Calculations on Ti6ON (space group P-31c, trigonal) with r²SCAN yield an interband imaginary permittivity ε″ at 0.5 eV of 42, an interband imaginary permittivity ε″ at 0.75 eV of 47, an interband imaginary permittivity ε″ at 1 eV of 33, an interband imaginary permittivity ε″ at 1.25 eV of 27, an interband imaginary permittivity ε″ at 1.5 eV of 30 and an interband imaginary permittivity ε″ at 2 eV of 22.